Calculated properties

Calculations on indium phosphide in No. 186 (WZ, (10-10)[-12-10] shear loading, other σ_ij = 0) with RPBE (remark: the same calculation in r2SCAN missed its lab check) yield an ideal shear strength (first peak of the true stress) of 5.33 GPa.
With a mean-field microkinetic model on r²SCAN+rVV10//rev-vdW-DF2 (worse than guessing on published processes), we obtain for TiCl4/Si3H8 thermal ALD of TiSi2 on Si/Ti-terminated C54-TiSi2(131) (a < b < c axes) (doses: 10 Pa for 2 s then 100 Pa for 10 s, with 5 s purges) (remark: this model missed its lab check; some by-products' volatility is assumed; no growth of TiSi2; that may be false, as this functional puts deposition too far uphill) a net Si growth per cycle (400 °C) of 0.00 atoms/nm² and a net Ti growth per cycle (400 °C) of 0.00 atoms/nm².
Calculations on N on O's site in HfO2 in Pca21 (on the O site with 4 Hf neighbours at a mean 2.18 Å, net spin 1 μB at charge 0 and 0 μB at charge -1, in a metastable form at charge 0) with DD-r²SCAN + one-dimensional multiphonon theory with HSE06 coupling (remark: from an extrapolated curve; depends on where the coupling is taken; such values missed their lab check badly, and real capture can be far faster) yield a direct multiphonon capture cross-section at 300 K (hole capture at charge -1) of 1.1e-15 cm².
With r²SCAN+rVV10, we obtain for a freestanding (112)-oriented tetragonal Hf0.5Zr0.5O2 (P42/nmc) thin film with a thickness of 8 cation layers (5 H2O adsorbed on each side of the slab per 37 Å² cell, Hf and Zr on alternating planes, indexed to a 3.6 × 3.6 × 5.2 Å bulk cell) (remark: this method missed its lab check; it may have no barrier to the lower form; only metastable) a surface energy (mean of both faces, relative to the crystal and free H2O at 0 K) of -0.87 J/m2.
With HISS, we obtain for trivalent Si center back-bonded to two Si atoms and one O atom near the Si(001)/HfO2 interface (0.4 Å into the Si from interface 1, the upper (001) face of Si against HfO2, total charge 0, reaction: Si-H + H′2 → Si-H′ + HH′) (remark: one path at one site in one model; the same calculation in HSE06 missed its lab check) an energy of the initial state relative to the neutral passivated site alone and H2 in the gas of 0.22 eV and an energy of the transition state relative to the neutral passivated site alone and H2 in the gas of 2.46 eV.
Calculations on ZrO2:(Ca,W) in the polar Pca2₁ phase, on 6.25% and 6.25% of cation sites respectively (fully relaxed at zero stress, one Zr28Ca2W2O64 special quasirandom structure, uniform switching path that exchanges the polar and spacer layers) with LDA (remark: the same calculation in r2SCAN+rVV10 missed its lab check; real films switch at far lower fields) yield an intrinsic coercive field from the path's steepest slope (forward) of 7.6 MV/cm and an intrinsic coercive field from the path's steepest slope (backward) of 9.6 MV/cm.
With HSE06, we obtain for interstitial O near the interface of orthorhombic Hf0.5Zr0.5O2(100) on amorphous Al2O3 (0.6 Å into the orthorhombic Hf0.5Zr0.5O2 from interface 1, bonded to 1 Al + 1 Hf + 1 O + 1 Zr at charge +2, bonded to 1 Al + 1 Hf + 1 Zr at charge -2) (remark: one site in one model; the defect moves or rebonds away from this site; this method missed its lab check) an isotropic O-17 hyperfine coupling of the atom with the most spin (charge state -1) of -41.5 MHz.
With rev-vdW-DF2, we obtain for the transition state for diffusion of O into the Si-terminated hexagonal MoSi2(10-11) surface (5.6 O/nm² (4/cell), weakest-bound adatom, surface ↔ subsurface (≤ 2.15 Å deep), most stable site of each, rest on the surface) (remark: the saddle leads to a state with a displaced host atom) a height of O above the clean surface's top atoms of -1.16 Å, a distance from O to the nearest Si of 1.79 Å, a distance from O to the nearest Mo of 2.19 Å, a distance from O to the nearest other O of the layer of 2.63 Å and a Bader charge of O of -1.53 e.
Calculations on Zn2SnO4 (P4122) with Ce at 3.1×10²¹ cm⁻³ on 12.5% of Zn sites (charge-neutral periodic doping, site bonded to 4 oxygen atoms, cell fixed to the undoped r2SCAN lattice, no spin-orbit interaction) with LAK on r²SCAN geometries (remark: not checked against measurements; the mass is rough, as the band is strongly mixed) yield a band velocity relative to the undoped band's (corrected for the array's band folding, at the Fermi surface) of 0.95.
With r2SCAN, we obtain for Ge at the La position (GeLa) in hexagonal lanthanum oxide in No. 164 (spin-polarized, total moment 1 μB at charge state 0 and 0 μB at charge state -1, not the lowest-energy structure but a metastable one at charge state 0) (remark: one charge is never the lowest (negative U); the host also self-traps holes; from an extrapolated curve; such barriers missed their lab check, and real ones can be far lower) a classical capture barrier from the configuration-coordinate curves (hole capture at charge -1) of 0.11 eV.
With r²SCAN ΔSCF on r²SCAN+rVV10 geometries, we obtain for an F atom (bonded to Si of the surface; F-surface Si 1.64 Å) of reacted F2 (split into 2 × F (on Si)) on chlorine-passivated Si(111) surface with one Cl per outermost Si atom (θ = 0.87 nm⁻²) (remark: other products may be lower) a core-level F 1s binding energy (from the vacuum level of the adsorbate-free surface, calibrated to one measured line) of 691.59 eV.
With HSE06, we obtain for Cr-substituted wurtzite GaN (25% cation-site substitution) (fully relaxed, single Ga36Cr12N48 SQS) (remark: the same calculation in r2SCAN+rVV10 missed its lab check; an electronic state is unsure) an optical permittivity perpendicular to c of 7.59 and an optical permittivity along c of 6.51.
Calculations on gaseous Sc(NH2)(OEt) (name: amido(ethoxo)scandium) with ωB97M-V//ωB97X-D3(BJ) (remark: not checked against measurements) yield an adiabatic electron affinity of 0.66 eV.
Calculations on layered hexagonal (held flat) AlN with C on 4.17% of the anion sites and O on 4.17% of the anion sites (relaxed lattice, Al48C2N44O2 simulation cell) with HSE06 on r²SCAN+rVV10 geometries (remark: this method missed its lab check) yield a calculated band gap (counting any defect levels) of 4.53 eV.
With HSE06 on r²SCAN geometries, we obtain for an O atom (bonded to 3 In and 1 Ga; 2.85 Å from the defect) at an O vacancy holding one H (charge +1; as H on metal; the missing O was bonded to 2 In and 1 Ga; nearest metals Ga at 1.9 Å, In at 2.1 Å, In at 2.2 Å, In at 3.4 Å and In at 3.6 Å) in a-InGaO (In:Ga = 2:1) (remark: such values missed their lab check; a learned potential made the glass) a quadrupole coupling C_Q of ¹⁷O of 2.43 MHz.
Calculations on the wet chemical oxidation of the Ga-Sb bond in GaSb (cluster model Ga(OH)2(H2O)-SbH2) by aqueous Br2 (stepwise oxidative pathway, 1 M etchant, 3 added explicit waters) with ωB97M-V/SMD//B3LYP-D4 (remark: this method missed its lab check; includes the metal's uptake of water; the metal may hold too few waters) yield a Gibbs energy of the first intermediate relative to the separated reactants (with the bond whole and no new group other than water on the metal after the oxidant has split, 25 °C) of -169.9 kJ/mol, a Gibbs energy of the second intermediate relative to the separated reactants (with the bond whole and no new group other than water on the metal after the oxidant has split, 25 °C) of -198.3 kJ/mol and a Gibbs energy of the product complex relative to the separated reactants (25 °C) of -270.1 kJ/mol.
With r2SCAN, we obtain for H interstitial near the o-HfO2(100)/a-SiO2 interface (6.1 Å from interface 2 on the orthorhombic HfO2 side, q = +1: bonded to 1 O, q = -1: bonded to 2 Hf) (remark: one site in one model; a metastable level in HSE06; the H stays a proton, with its electrons on the stack's own atoms; its depth differs with its charge; the same calculation in HSE06 missed its lab check) a transition level above valence band of orthorhombic HfO2 (+1/0) of 4.69 eV.
With r²SCAN + T-matrix, we obtain for Se at the C position (SeC) in 3C-silicon carbide in No. 216 (charge state +2) (remark: not checked against measurements; the defect's scattering is probably a little low; a charged defect's resonance can depend on the cell's size) a lowest resonant phonon-scattering frequency (sharp or broad, from the scattering phase shifts) of 5.5 THz.
With r2SCAN, we obtain for a Cl interstitial (Cl_i) in rutile titanium dioxide a distance from the Cl atom to its nearest neighbour, O (charge +3) of 1.56 Å.
Calculations on an O atom (bonded to 2 In and 2 Zn; 2.65 Å from the defect) at an O vacancy holding two H (charge +2; as one H on metal and a hydroxyl; the missing O was bonded to 3 In and 1 Zn; nearest metals In at 2.1 Å, In at 2.2 Å, Zn at 2.7 Å, In at 2.7 Å and Zn at 2.9 Å) in amorphous phase of In-Ga-Zn-O with 3:1:1 cation stoichiometry with r2SCAN (remark: such values missed their lab check; a learned potential made the glass) yield a quadrupole coupling C_Q of ¹⁷O of -2.18 MHz and a field-gradient asymmetry η of 0.81.
Calculations on an extra Pt atom in amorphous InGaZnO4 (charge +4, mean over cells' lowest sites) with r2SCAN (remark: a learned potential made the glass) yield a Bader charge of Pt of 1.54 e and a net spin moment of 0.0 μB.
Calculations on a P–Y defect pair (PSi–YZr) in zircon (ZrSiO4) (lowest-energy structure taken separately for each charge) with DD-r²SCAN (remark: the pair may not be bound; not checked against measurements) yield a relaxation volume (charge -2, Fermi level at the valence band top) of 13.6 Å³, a relaxation volume (charge -2, Fermi level at the conduction band bottom) of 5.0 Å³, a slope of the formation energy with tensile biaxial strain in the (001) plane (charge -2, Fermi level at the valence band top) of -177 meV/%, a slope of the formation energy with tensile strain under uniaxial stress along [100] (charge -2, Fermi level at the valence band top, minimum over orientations) of -87 meV/% and a slope of the formation energy with tensile strain under uniaxial stress along [100] (charge -2, Fermi level at the valence band top, maximum over orientations) of -81 meV/%.
With HSE06, we obtain for a vanadium interstitial in monoclinic zirconia in No. 14 (most stable configuration on the diffusion path) (remark: a rival form or path lies close; the supercell may bias an open shell's anisotropy; not checked against measurements) a lowest principal value of the elastic dipole (positive if it expands the crystal) (charge +2, Fermi level at the valence band top) of -4.2 eV, a middle principal value of the elastic dipole (positive if it expands the crystal) (charge +2, Fermi level at the valence band top) of 12.1 eV and a highest principal value of the elastic dipole (positive if it expands the crystal) (charge +2, Fermi level at the valence band top) of 18.9 eV.
Calculations on the reaction Mo((CH3)3CN)2(N(CH3)2)* → Mo((CH3)3CN)2* + N(CH3)2* on Si-terminated Mo5Si3(110) with rev-vdW-DF2 yield a Mo-N distance in the transition state (breaking bond) of 2.89 Å, a magnitude of the transition state's imaginary frequency (rigid slab) of 81 cm-1, a net Bader charge on the adsorbate in the transition state of -0.88 e and a zero-point correction to the forward barrier of -0.04 eV.
With r2SCAN, we obtain for an O atom (bonded to 1 Ga and 2 Zn; 2.79 Å from the defect) at an O vacancy with two H 3.6 and 3.9 Å away (charge +2; as one H on metal and a hydroxyl; the missing O was bonded to 1 In and 3 Zn; the metals nearest to the vacant site are Zn at 1.7 Å, Zn at 2.2 Å, Zn at 2.2 Å, In at 2.5 Å and Zn at 3.0 Å) in amorphous In-Ga-Zn oxide (In:Ga:Zn = 2:1:3) (remark: not checked against measurements; a learned potential made the glass; without the cell's charged background, about 0.2 eV higher per unit of positive charge; with the core hole its sign may differ) an initial-state O 1s binding-energy shift (relative to its element's mean in the defect-free film) of 0.22 eV and an initial-state O 1s binding-energy shift (relative to the same atom without the defect) of -0.15 eV.
Calculations on H elimination from adsorbed SiHCl3 to adsorbed SiCl3 on Si-terminated RhSi(011) (MnP-type, lattice axes b < a < c) carrying 20.2 Rh/nm² (supercell area of 1.58 nm²) with optB88-vdW//rev-vdW-DF2 (remark: the same calculation in rev-vdW-DF2 missed its lab check on clean surfaces' barriers; the path may rise further; only an estimate, as no saddle converged; further bonds break past the saddle) yield an energy of the transition state relative to the gas-phase reactant of -0.68 eV.
With r²SCAN+rVV10, we obtain for the band of the Si-O stretch of OH bonded to Si (mixed with the motion of the slab's own bonds; 3 modes per cell) at the reacting site after the step Ga-O-H* + HfCl4 → Ga-O-HfCl3* + HCl (earlier: GaMe3 binds at O-H and loses Me as CH4, then H2O replaces the grafted group's Me with OH, releasing CH4 (twice)) on hydroxylated α-cristobalite SiO2(101) (single silanols, 4.9 OH/nm²) (1.6 nm² surface cell) (remark: such values missed their lab check in r2SCAN+rVV10; the product may have lower forms) a harmonic wavenumber (intensity-weighted mean) of 961 cm-1 and a harmonic wavenumber with D in place of H of 938 cm-1.
With transition-state theory with Eckart tunneling on PW6B95-D3(BJ)//ωB97X-D3(BJ), we obtain for the gas-phase ligand exchange SiF4 + AlI3 → SiF3I + AlFI2 (remark: not checked against measurements) a log10 of the rate constant in cm³ molecule⁻¹ s⁻¹ (100 °C, high-pressure limit) of -19.9, a log10 of the rate constant in cm³ molecule⁻¹ s⁻¹ (200 °C, high-pressure limit) of -18.7, a log10 of the rate constant in cm³ molecule⁻¹ s⁻¹ (300 °C, high-pressure limit) of -17.9 and a log10 of the rate constant in cm³ molecule⁻¹ s⁻¹ (400 °C, high-pressure limit) of -17.4.
Calculations on an Au monomer on bare InAs(110) with transition-state theory on r²SCAN+rVV10 (remark: this method missed its lab check on barriers; the adatom is metastable, as it's lower once it enters or rearranges the surface; the program warned about an electronic state; only a scale, as the barrier is under 3 kT) yield a rate per path of hopping in the easiest direction (250 °C) of 7.2e+10 s⁻¹ and a rate per path of hopping in the easiest direction (400 °C) of 1.3e+11 s⁻¹.
With HSE06 ΔSCF on r²SCAN+rVV10 geometries, we obtain for a Si atom (bonded to 3 H and Si; 2.1 Å above the adsorbate-free surface's top heavy atom) of intact adsorbed Si2H6 on bare (0001) face of beta-Si3N4 (θ = 0.67 nm⁻²) (remark: its lab check passed, but had no case like this; the surface is metastable, as it has a lower form; at best metastable, as a reacted form is lower) a core-level Si 2p3/2 binding energy (from the vacuum level of the adsorbate-free surface, calibrated to one measured line) of 106.82 eV and a core-level Si 2p3/2 binding-energy shift (relative to the substrate's own line) of 0.01 eV.
Calculations on gaseous ZrH2F (name: fluorodihydridozirconium) with binary-encounter-Bethe (BEB) theory on G0W0 levels//ωB97X-D3(BJ) (remark: not checked against measurements) yield a total electron-impact ionization cross section at 50 eV of 6.98 Å², a total electron-impact ionization cross section at 70 eV of 7.26 Å², a total electron-impact ionization cross section at 100 eV of 7.05 Å², a total electron-impact ionization cross section at 200 eV of 5.65 Å², a total electron-impact ionization cross section at 500 eV of 3.39 Å² and a total electron-impact ionization cross section at 1000 eV of 2.08 Å².
With r²SCAN+rVV10, we obtain for a surface O atom (bonded to 2 H and Ta; donating an H bond to O; 2.0 Å below the adsorbate-free surface's top heavy atom) beside reacted SiCl4 (split into Cl3Si (on O) and Cl (with no bond to the surface)) on OH-terminated amorphous Ta2O5 (4.7 OH nm⁻²) (θ = 0.79 nm⁻²) (remark: one small patch, and a learned potential made the glass; the surface is metastable, as it has a lower form; other products may be lower) a shortest bond length O-H of 0.96 Å, a longest bond length O-H of 0.97 Å, a bond length O-Ta of 2.28 Å and a hydrogen-bond length from H to its acceptor (donated to O) of 2.17 Å.